With HSE06 on r2SCAN geometries, we obtain for an In atom (bonded to 5 O and 1 H; to 6 O without the defect; 1.89 Å from the defect) at interstitial H (charge -1; as H on metal; nearest metals Zn at 1.7 Å, In at 1.9 Å, Zn at 2.6 Å, In at 3.2 Å and In at 3.3 Å) in amorphous 5:1:3 indium-gallium-zinc oxide (remark: such values missed their lab check, which had only other elements; a learned potential made the glass; usually not the lowest form at this charge; includes a lasting rearrangement of the glass) a ¹¹⁵In nuclear quadrupole coupling constant (C_Q) of 188 MHz.
Calculations on gaseous NiMe2(cod) (name: (1,5-cyclooctadiene)dimethylnickel) with G0W0@ωB97X-D3(BJ)//ωB97X-D3(BJ) (remark: not checked against measurements) yield an electron binding energy of occupied level 13, numbered downward from the highest with degenerate levels taken together of 12.8 eV, an electron binding energy of occupied level 14, numbered downward from the highest with degenerate levels taken together of 13.0 eV, an electron binding energy of occupied level 15, numbered downward from the highest with degenerate levels taken together of 13.4 eV, an electron binding energy of occupied level 16, numbered downward from the highest with degenerate levels taken together of 13.8 eV, an electron binding energy of occupied level 17, numbered downward from the highest with degenerate levels taken together of 14.4 eV and an electron binding energy of occupied level 18, numbered downward from the highest with degenerate levels taken together of 14.8 eV.
Calculations on the loss of one H atom from adsorbed NH<sub>3</sub> to the Mo(321) surface, leaving NH<sub>2</sub>* and H*, at a chlorine precoverage of 7.2 atoms per nm² (in-plane cell area 1.11 nm²) with rev-vdW-DF2 (remark: not checked against measurements) yield an energy change of the surface reaction, each species adsorbed on its own of -0.72 eV.
Calculations on Zn substitutional for Al at the θ-CuAl<sub>2</sub> (211) twin boundary (0.74 nm² per solute atom) with RPBE (remark: not checked against measurements) yield an impurity segregation energy at the most favourable site with respect to a substitutional lattice site in bulk CuAl<sub>2</sub> (negative = exothermic) of -0.19 eV.
Calculations on a polar orthorhombic Hf<sub>0.5</sub>Zr<sub>0.5</sub>O<sub>2</sub>(001) thin film (space group Pca2_1) with silicon-terminated CoSi<sub>2</sub>(001) top and bottom electrodes shorted together (8 cation planes thick, ordered alloy, fluorite-type CoSi2 strained to fit the film, abrupt single-domain model, polarization counted from cubic fluorite, with 1/2 F added for each outermost cation at its top interface, polarized away from the top interface, at the interface that the polarization points away from) with r2SCAN+rVV10 (remark: not checked against measurements; the electrode is strained by up to 5.1%; an electrode reconstructed) yield an areal number density of film O to electrode Si contacts of 7.6 per nm², a length of the shortest contact between oxygen in the film and silicon in the electrode of 1.68 angstrom, an average contact length d<sub>avg</sub> from oxygen in the film to silicon in the electrode of 1.69 angstrom, an areal number density of film F to electrode Si contacts of 3.8 per nm², a length of the shortest contact between fluorine in the film and silicon in the electrode of 1.74 angstrom and an average contact length d<sub>avg</sub> from fluorine in the film to silicon in the electrode of 1.74 angstrom.
Calculations on an H atom (of a hydroxyl; nearest O at 0.972 and 2.37 Å; its O has In at 2.17 Å (which has 6 O), In at 2.20 Å (6 O)) at interstitial H (charge -1; as a hydroxyl; nearest metals In at 2.4 Å, In at 2.6 Å, In at 2.8 Å, In at 2.8 Å and In at 3.5 Å) in amorphous InGaO_x (In/Ga = 3/1) with r²SCAN (remark: such values missed their lab check, which had only other elements; a learned potential made the glass; it may ionize in a larger cell; metals trap two of the electrons, and in HSE06 such forms are almost never as stable as charge +1; includes a lasting rearrangement of the glass) yield a quadrupolar coupling C_Q(²H) of 0.280 MHz and an asymmetry η<sub>Q</sub> of the quadrupole coupling tensor of 0.06.
Calculations on edge Si-H bond cleavage of Si(OH)-H by NH<sub>2</sub>O⁻ in water, on a ten-atom Si cage terminated with H like a (100) face (silicon cluster model) (3 extra explicit H2O, [etchant] = 1 M, associative pathway) with PBE0-D3(BJ)/SMD//B3LYP-D4 (remark: this method missed its lab check; the change with temperature is unreliable) yield a log₁₀(k<sub>TST</sub>/s⁻¹) per bond (80 °C, [etchant] = 1 M) of 4.6.
Calculations on the third transition state in the aqueous cleavage of the Si-N bond of SiF<sub>3</sub>-NHSi(CH<sub>3</sub>)<sub>3</sub> (a cluster model of SiCN) by water (helped by H<sub>3</sub>PO<sub>4</sub>) (3 further explicit waters, etchant at 1 mol/L, associative path; at this point: Si-O forms) with B3LYP-D4/C-PCM yield a length of the Si–N bond to the leaving group of 1.890 angstrom, an imaginary frequency magnitude of 74 cm-1, a forming Si–O bond distance of 2.999 angstrom and an angle between the incoming and leaving groups at the reaction center of 68 degrees.
Calculations on Cd<sub>B</sub> in BN in F-43m (atoms exchanged with reservoirs of the pure elements) with rev-vdW-DF2 with HSE06 band edges (remark: not converged with the cell's size; not checked against measurements) yield an energy of defect formation with the Fermi level at the gap centre of 11.12 eV and a favoured charge state with the Fermi energy at the middle of the band gap of -1 e.
Calculations on decomposition of adsorbed Hf(NH<sub>2</sub>)I to adsorbed HfI and adsorbed NH<sub>2</sub> on Hf/N-terminated HfN(100) with harmonic transition-state theory on r2SCAN+rVV10//rev-vdW-DF2 (remark: the same calculation in rev-vdW-DF2 missed its lab check on barriers) yield a lg(k<sub>fwd</sub>/s⁻¹) at 200 °C of -4.7, a lg(k<sub>fwd</sub>/s⁻¹) at 300 °C of -1.6, a lg(k<sub>fwd</sub>/s⁻¹) at 400 °C of 0.5 and a log10 of the reverse reaction rate per site in s⁻¹ at unit coverages and 300 °C of 9.9.
With PBEsol, we obtain for non-polar orthorhombic (Pbcn) Hf0.75Zr0.25O2 with Si on 3.12% of the cation sites (stress-free, one quasi-random Hf23Zr8SiO64 cell) (remark: not checked against measurements) a shortest pseudocubic lattice parameter of 4.909 angstrom, an intermediate pseudocubic lattice constant of 5.171 angstrom and a longest pseudocubic axis of 5.668 angstrom.
With r²SCAN, we obtain for Na on Al's site in Ru2Al3 in I4/mmm (the lowest of the inequivalent sites) a Na Bader charge of 0.73 e, a μ(Na) of 0 μB, a V<sub>rel</sub> of 4.7 Å^3, a d<sub>min</sub>(Na-Ru) of 2.65 angstrom and a d<sub>min</sub>(Na-Al) of 2.69 angstrom.
With optB88-vdW//rev-vdW-DF2, we obtain for the reaction Ni(EtCp)2* → Ni(EtCp)* + (EtCp)* on Al/Ni-terminated NiAl(110) precovered with 7.3 CH3 per nm² (in-plane cell area 1.64 nm²) (remark: the same calculation in rev-vdW-DF2 missed its lab check on clean surfaces' barriers; the barrier may be too high, as the path starts above the reactants' lowest state; a lower path, on which other bonds change too, may exist) an E<sub>a</sub> from the adsorbed reactant of 2.62 eV and a saddle-point energy with respect to the gaseous reactant of 1.65 eV.
Calculations on C on Si's site next to Ge on Si's site in beta-Si3N4 in P63/m (net spin 0 μB at charge -2 and 1 μB at charge -3, in a metastable form at charge -2) with HISS (remark: one charge is never the lowest (negative U); one vibration describes it poorly; from an extrapolated curve; such values missed their lab check) yield a Huang–Rhys factor in charge state -3, starting from the geometry of charge state -2 of 62.
Calculations on the reaction AlCl2* → AlCl* + Cl* on Al-terminated D023-ZrAl3(110) with rev-vdW-DF2 (remark: this method puts whole depositions too far uphill) yield an energy change of the surface reaction, each species adsorbed on its own of 0.10 eV.
With optB88-vdW//rev-vdW-DF2, we obtain for the elementary step MoCl<sub>5</sub>* → MoCl<sub>4</sub>* + Cl* on the Si termination of Mo<sub>3</sub>Si(110) at 17.7 nm⁻² Mo precoverage (in-plane cell area 1.35 nm²) (remark: the same calculation in rev-vdW-DF2 missed its lab check on clean surfaces' barriers; an adsorbed state may be short-lived; it may split as it lands; a reactant or product has no intact minimum; further bonds break past the saddle) an E<sub>a</sub> from the adsorbed reactant of 0.05 eV.
Calculations on OH-terminated Si(111) (one OH per top Si) with 7.8 OH per nm² replaced by Cl (surface area of 1.15 nm² per cell) with rev-vdW-DF2//r2SCAN+rVV10 (remark: r2SCAN+rVV10 missed its lab check on level shifts) yield a modification-induced vacuum level shift, measured against the potential deep inside the slab of 1.39 eV.
Calculations on the etch step (*Ge)2(*GeH)GeH + F2(g) → (*Ge)2(*GeH)GeF + HF(g) (F2 replacing H) on Ge(100)-(2×1), with one H on each dimer atom (1.28 nm² cell) with RPBE//r2SCAN+rVV10 (remark: not checked against measurements; the molecule's second half may instead land elsewhere or escape) yield an adsorbed product complex energy with respect to the isolated reactants of -5.66 eV and an energy required to desorb the volatile reaction product of -0.07 eV.
With harmonic transition-state theory on RPBE//rev-vdW-DF2, we obtain for the reaction Ir(C2H4)2(acac)* → Ir(C2H4)2* + acac* on Ir(111) precovered with 6.2 CH3 per nm² (1.61 nm² cell, acac: acetylacetonate) (remark: may be too fast, as any rise to the separated fragments isn't counted; the reactant is unbound in this method, so this means little) a lg(k<sub>fwd</sub>/s⁻¹) at 200 °C of -39.1, a lg(k<sub>fwd</sub>/s⁻¹) at 300 °C of -30.6 and a lg(k<sub>fwd</sub>/s⁻¹) at 400 °C of -24.5.
Calculations on the reaction S(g) → S(surface) on bare Au(100) following sulfur adsorption, 5.9 × 10¹⁴ cm⁻² S added (surface area of 1.34 nm² per cell) with r2SCAN+rVV10 (remark: this method missed its lab check; a rebuilt layer, which a real surface needn't reach) yield an integral reaction energy at this coverage, averaged from zero coverage of -3.70 eV.
With PBE0-D3(BJ) on r2SCAN+rVV10 geometries, we obtain for the reaction Sc-O + HF → Sc-F + H-O of one molecule with one Sc-O bond in amorphous Sc2O3 (lowest found in a search over such bonds) (remark: the same calculation in r2SCAN+rVV10 missed its lab check on reaction energies; a learned potential made the glass; the search is unsure in glasses with a metal; the attacked bond doesn't fully break) an energy change on reaction, starting from the free gas and the gas-free glass (negative when favoured) of -1.85 eV.
With r²SCAN, we obtain for a Ga atom (bonded to 4 O; 3.25 Å from the defect) at an O vacancy with one H 2.2 Å away (charge -1; as H on metal; the missing O was bonded to 2 In and 1 Zn; the metals nearest to the vacant site are In at 1.6 Å, Zn at 1.7 Å, In at 2.4 Å, Ga at 3.3 Å and In at 3.5 Å) in amorphous In-Ga-Zn oxide (In:Ga:Zn = 3:1:1) (remark: such values missed their lab check; a learned potential made the glass; it may ionize in a larger cell; metals trap two of the electrons, and in HSE06 such forms are almost never as stable as charge +1; the sign means little, as η is near 1) a ⁷¹Ga quadrupole coupling C_Q (eQV_zz/h) of 22.0 MHz and an asymmetry η<sub>Q</sub> of the quadrupole coupling tensor of 0.98.
Calculations on the (V<sub>Al</sub> + Zr<sub>Al</sub>) complex in AlN (charge 0, spin 1, about Cs symmetry, nucleus: Zr with 5 N at 1.95 to 2.57 Å, part of the defect, 4.27 Å from the atom with the most spin) with DD-PBE0 on HSE06 geometries (remark: the isotropic part lacks core polarization) yield a ⁹¹Zr anisotropic hyperfine coupling constant b (A∥ = a + 2b) of -0.25 MHz.
Calculations on an N atom (in C5H8N2; bonded to 3 C; one of 2 alike) of reacted 1,3-dimethylimidazol-2-ylidene (turned into C5H8N2O (with O from the slab, with no bond to the surface)) on bare Cu2O(111) (coverage 0.81 per nm²) with r2SCAN ΔSCF on r2SCAN+rVV10 geometries (remark: its lab check passed, but had no case like this; another termination may be more stable; the surface is metastable, as it has a lower form; includes a rearrangement of the slab; other products may be lower; less sure, as electrons probably drifted into a level that the hole pulls down) yield a binding energy E<sub>b</sub> of the nitrogen 1s level with respect to the vacuum level of the surface without adsorbates (calibrated to one measured line) of 406.31 eV.